Q: What does r2SCAN+U give for cobalt chromium oxide (CoCrO3) (Pnma)?
A: The calculated density is 5.59 g/cm³, the formation energy with respect to competing phases is 136 meV/atom and the D(EF) is 0.28 per eV per atom.

Q: What does DFT (PBE) give for lithium barium neodymium telluride (LiBaNdTe3) (Cmcm)?
A: The ΔEf is -1.5 eV atom⁻¹.

Task: estimate the r2SCAN+rVV10 result for KCuCl3 (C2/m).
Answer: largest site-resolved magnetic moment 0.41 μ_B, saturation magnetization 0.00 T and energy by which FM order is favored over the best competing order -48.8 meV per magnetic atom

Task: estimate the r2SCAN+rVV10 result for Cs4PtO4 (C2/m).
Answer: total magnetic moment per atom 0.0 μB/atom

Task: estimate the DFT (r2SCAN) result for Th2ReOs3 (Amm2).
Answer: calculated density 17.58 g/cm³, cohesive energy of the solid 7.53 eV atom⁻¹ and D(EF) 0.647 per eV per atom

Q: What does DFT (r2SCAN) give for barium rhodium oxide (Ba7Rh2O11) (I4/mmm)?
A: The ΔEf is -2.3 eV atom⁻¹.

Q: What does DFT (r2SCAN) give for intermetallic Mg3Ag (Fm-3m)?
A: The calculated density is 3.83 g/cm³, the formation energy with respect to competing phases is 45 meV/atom, the cohesive energy of the solid is 2.08 eV atom⁻¹ and the D(EF) is 0.25 per eV per atom.

Q: What does r2SCAN+rVV10 give for sulvanite Cu3NbSe4 (P-43m)?
A: The highest zone-centre vibrational wavenumber excluding the longitudinal-optical (LO) shift is 317 1/cm.